At the r2SCAN-D4//ωB97X-D3(BJ) level, gaseous SFBr (name: bromofluorosulfur) shows an adiabatic ionization energy of 9.25 eV.

At the r2SCAN level, the Al adatom on Al/Cu-terminated D513 Cu2Al3(10-10) (ideal cut, lowest-energy termination) (remark: not checked against measurements; this ideal face wouldn't be stable in equilibrium) shows a Vineyard attempt frequency across [010] of 4.8 THz and a magnitude of the imaginary frequency at the saddle point, across [010] of 2.3 THz.